Simulation summary

At the a mean-field microkinetic model on rev-vdW-DF2 (worse than guessing on published processes) level, thermal ALD of CoSi2 on Si-terminated CoSi2(111) from Co(tmeda)Cl2, then SiHCl3, then H2 (doses: 10 Pa for 2 s then 100 Pa for 10 s then 100 Pa for 10 s, with 5 s purges, tmeda: tetramethylethylenediamine) (remark: this model missed its lab check; growth from the precursor alone may be false; the precursor already loosens a ligand as it lands; the model has no sink for the precursor's carbon, so any that stays limits growth; some by-products' volatility is assumed; saturation is unsure, as dense layers rebuild the surface; no growth of CoSi2; that may be false, as this functional puts deposition too far uphill; not yet steady) shows a net growth per cycle (GPC) of Co at 100 °C of 0.0065 atoms/nm² and a net growth per cycle (GPC) of Si at 100 °C of 0.00 atoms/nm². According to a mean-field microkinetic model on rev-vdW-DF2 (worse than guessing on published processes), Co(CO)3(NO)/Si3H8 thermal ALD of CoSi (Co(CO)3(NO) dosed first) on Co/Si-terminated CoSi(100) (doses: 10 Pa for 2 s then 100 Pa for 10 s, with 5 s purges) (remark: this model missed its lab check; growth from the precursor alone may be false; the model has no sink for the precursor's carbon, so any that stays limits growth; saturation is unsure, as dense layers rebuild the surface; unlimited, CVD-like growth from an endless supply of gas, off the film's composition, with solid SiO2 favoured; the precursor alone deposits more if its residues can form a compound) has a net growth per cycle (GPC) of Co at 300 °C of 4.2 atoms/nm² and a net growth per cycle (GPC) of Si at 300 °C of 8.3 atoms/nm².